First-principles data

PBEsol gives the indium tin carbide In₂SnC (P6₃/mmc) a density of states N(E) averaged over approximately E_F ± 0.2 eV of 0.271 states/eV per atom.